DFT results

| Crystal | Space group | System | Theory | Computed E_g (direct) [eV] |
|---|---|---|---|---|
| Li₂InGaSe₄ | I4̄ | at 4.5 GPa | r²SCAN+D4 | 2.659 |
| TiSi₃C₄ | Pmm2 | +1% biaxial strain in the (001) plane | DD-r²SCANH | 2.433 |
| Ge₃Ga₃Sb₃SeS₂ | P31m | - | rVV10 | 0.550 |
| wurtzite-derived Mg2SbN3 | Cmc21 | -2.4% uniaxial strain along [001] | r²SCANh | 2.619 |